Formula	Symmetry	Case	Method	Remark	Result
Ge (germanium)	-	vanadium interstitial, in its lowest form at each charge	HSE06	-	isotropic elastic dipole in charge state +2 with the Fermi level at the VBM (positive for lattice expansion) 6.4 eV
B1 tantalum carbide	-	substitutional Hf impurity at the Ta site	PBEsol	not checked against measurements	triply degenerate eigenvalue of the elastic dipole tensor (> 0 for dilatation of the crystal) 4.5 eV
cubic zinc sulphide	-	substitutional Sn impurity at the Zn site, in its lowest form at each charge	DD-r2SCAN	not checked against measurements	isotropic elastic dipole in charge state +2 with the Fermi level at the VBM (positive for lattice expansion) 9.4 eV
GaP (gallium phosphide)	-	substitutional As impurity at the Ga site, in its lowest form at each charge	DD-r2SCAN	not checked against measurements	isotropic elastic dipole in charge state 0 (positive for lattice expansion) 5.2 eV
MgO (magnesium oxide)	-	substitutional Ga impurity at the Mg site neighboring a substitutional F impurity at the O site, in its lowest form at each charge	HSE06	not checked against measurements	isotropic elastic dipole in charge state 0 (positive for lattice expansion) 12.9 eV
zinc-blende CdTe	F-43m	Co on Cd's site, in its lowest form at each charge	HSE06	not checked against measurements	isotropic elastic dipole in charge state 0 (positive for lattice expansion) -3.9 eV
bcc iron	-	Nb substitutional	RPBE	this method missed its lab check	triply degenerate eigenvalue of the elastic dipole tensor (> 0 for dilatation of the crystal) 8.9 eV
CaF2	Fm-3m	interstitial Zn, in the lowest form on its migration path	PBEsol	a rival form or path lies close; not checked against measurements	isotropic elastic dipole in charge state +2 with the Fermi level at the VBM (positive for lattice expansion) 9.0 eV
zinc-blende SiGe	-	substitutional Re impurity at the Si site, an ordered alloy, in its lowest form at each charge	HSE06	not checked against measurements	isotropic elastic dipole in charge state -1 with the Fermi level at the VBM (positive for lattice expansion) 1.5 eV
GaAs (gallium arsenide)	-	substitutional S impurity at the As site neighboring a substitutional Be impurity at the Ga site, in its lowest form at each charge	HSE06	-	isotropic elastic dipole in charge state 0 (positive for lattice expansion) -7.7 eV
InP (indium phosphide)	-	substitutional Mg impurity at the In site, in its lowest form at each charge	DD-r2SCAN	-	isotropic elastic dipole in charge state -1 with the Fermi level at the VBM (positive for lattice expansion) -1.3 eV
fcc cobalt	-	Be substitutional	PBEsol	the same calculation in RPBE missed its lab check	triply degenerate eigenvalue of the elastic dipole tensor (> 0 for dilatation of the crystal) -4.0 eV
ZnSe (zinc selenide)	-	substitutional As impurity at the Se site, in its lowest form at each charge	HSE06	not checked against measurements	isotropic elastic dipole in charge state -1 with the Fermi level at the VBM (positive for lattice expansion) 0.2 eV